Computed values

formula & space group & system & functional & remark & result \\
\hline
Co$_{2}$Pt & C2/m, no. 12 & - & r2SCAN with spin–orbit coupling & - & magnetic anisotropy constant 1.21 MJ/m³; magnetic anisotropy energy 0.14 meV per magnetic atom; magnetic anisotropy field 2.3 T; magnetic hardness parameter 0.92; bound on the energy product 362 kJ/m³ \\
NaS$_6$Sm$_2$U & No. 146 & - & r2SCAN+rVV10 & 4f levels left out & formation energy with spin-orbit coupling -1.952 eV/atom \\
Ba$_{3}$SrOs$_{2}$O$_{9}$ & P$\bar{3}$m1, no. 164 & - & r2SCAN with spin–orbit coupling & - & orbital moments (spins along c, Os) -0.080 μB; orbital moments (spins along a, Os) -0.068 μB \\
Cu2AuF6 & C2/c & - & r2SCAN+U & - & field gradient Vzz (Au) -2.38 ×10²¹ V/m²; field gradient's asymmetry (Au) 0.81 \\
Pd$_{4}$PtIn & Cmmm, no. 65 & - & DFT-r2SCAN & - & field gradient Vzz (Pt) -8.32 ×10²¹ V/m²; field gradient's asymmetry (Pt) 0.69 \\
Sr5AuZn2 & I4/mcm & 197Au Mössbauer spectrum & DFT-r2SCAN & - & quadrupole splitting (Au) -1.56 mm/s; field gradient Vzz (Au) -14.7 ×10²¹ V/m²; field gradient's asymmetry (Au) 0.00 \\
BiMgVO$_{5}$ & P2$_{1}$/c, no. 14 & Cr$_\text{Mg}$ & r2SCAN with HSE06 band edges & further charges may be stable & transition level below conduction band (+1/0) 0.73 eV \\
SmCoSi & P4/nmm, no. 129 & - & DFT-r2SCAN & The state that began with all its spins parallel has moments of quite other sizes, and lies 13 meV per spin above this order in r2SCAN, which is far less than in the model. So its spins don't follow the model, and none of these values can be relied on & Curie Weiss temperature without 4f moments -129 K \\